First-principles data

Task: estimate the rev-vdW-DF2 result for N2H4 adsorbed on the (10-15) face of ruthenium with an existing adlayer of 1.8 acac/nm² (1.69 nm² cell, acac: acetylacetonate) (remark: this method missed its lab check on clean surfaces; the clean surface's cell may differ in width).
Answer: adsorption energy difference from the bare surface (positive if weaker) -0.51 eV

Q: What does RPBE//rev-vdW-DF2 give for IrCl(CO)3 adsorbed on CH3-precovered Ir(111) with 5.8 CH3 per nm² (1.03 nm² cell) (remark: the same calculation in rev-vdW-DF2 missed its lab check on clean surfaces; an adsorbed state may be short-lived; it may split as it lands)?
A: The adsorption energy difference from the bare surface (positive if weaker) is 1.85 eV.

Task: estimate the RPBE//rev-vdW-DF2 result for MeCp-precovered Rh(211) (1.7 ligands/nm²) with adsorbed HCOO (1.78 nm² cell) (remark: the same calculation in rev-vdW-DF2 missed its lab check on clean surfaces; the layer has a lower arrangement that the search missed; the clean surface's cell may differ in width).
Answer: adsorption energy difference from the bare surface (positive if weaker) -0.12 eV